First-principles data

monoclinic GeNb2O6 (Cc) | r²SCAN+rVV10 | net magnetization: 0.00 μ_B/atom
trigonal Y3Bi2Te (P-3m1) | r²SCAN+rVV10 | atomic volume: 30.5 Å³ per atom
orthorhombic CdZn2S3 (Cmc21) | DD-RSH-CAM with spin-orbit coupling | computed bandgap energy: 3.56 eV
tetragonal Hf2GaSb3 (P-4m2) | the bands' velocities (r²SCAN, with PBEsol's spin-orbit correction) | r2SCAN plasma energy including any spin-orbit correction: 3.91 eV
Fe7Co2 (P-3m1) | r²SCAN, from the optical spectrum | ħω_p (Drude): 6.04 eV
monoclinic Rh2Pt5 (C2/m) | r2SCAN | ΔE_f: -0.02 eV atom⁻¹
LuCuO3 (Pnma), (100) surface | r²SCAN+U+rVV10 | E_surf: 1.46 J m⁻²
trigonal ordered Ga0.5Al0.5N (P3m1) | at 0 K, r²SCAN | largest linear electro-optic coefficient at constant strain: 1.37 pm/V | maximum clamped n³r/ε (ε along the applied field): 1.52 pm/V | constant-strain EO figure of merit n³r in the most favorable direction: 14.7 pm/V
HfTiN2 (P4/mmm) | r2SCAN | minimum over directions of the r2SCAN phonon-limited resistivity ρ at 300 K: 20.17 μΩ·cm
CsNaTiO3 (Cmcm) | r²SCAN+rVV10 | atomic volume: 15.5 Å³ per atom
tetragonal Zr3Ge2 (P4/mbm) | r2SCAN | ρ_calc: 7.14 g/cm3 | energy relative to competing phases: -4 meV per atom | cohesive energy: 5.85 eV atom⁻¹ | electronic density of states at the Fermi level N(E_F): 0.764 per eV per atom
spinel CdSc2S4 | HSE06 | computed E_g^dir: 1.97 eV | bandgap calculated with spin–orbit coupling (SOC): 1.94 eV | ρ_calc: 3.51 g/cm3 | energy relative to competing phases: -23 meV per atom; vs measured: optical gap = 2.3 eV (spinel, optical absorption), band gap = 2.3 eV (spinel)